When rhombohedral CaVO2 (R-3m, rhombohedral) is calculated with r2SCAN+rVV10, the volume is 11.3 Å³ per atom.
We ran r²SCAN on cubic ordered BaZr0.5Ti0.5O3 (Fm-3m, cubic) and found that its shear modulus is 108 GPa and its Young's modulus is 267 GPa.
When tetragonal BaSr2SiO5 (I4/mcm, tetragonal) is calculated with r²SCAN, the density is 5.22 g/cm³, the energy above competing phases is 5 meV/atom and the cohesive energy is 5.94 eV/atom.
When HfSiSe (P4/nmm) is calculated with r²SCAN, the theoretical band gap is 0.00 eV.
We ran r²SCAN on monoclinic CuSn2Sb3 (11-1) (Cc, monoclinic) and found that its adsorption energy of whole H2O in r2SCAN is -0.58 eV.
We ran r2SCAN+rVV10 on monoclinic InTe5 (11-2) (Cm, monoclinic) and found that its surface energy is 0.29 J/m².
When orthorhombic LuNi4As (Cmmm, orthorhombic) is calculated with r²SCAN, the density is 10.04 g/cm³, the energy above competing phases is 77 meV/atom, the cohesive energy is 4.79 eV/atom and the states at Fermi level is 0.67 per eV per atom.
We ran the study of adsorption in HSE06 (starting from r2SCAN's structures) on orthorhombic ZrIrSi (101) (Pnma, orthorhombic) and found that its adsorption energy of H by HSE06 is -1.039 eV.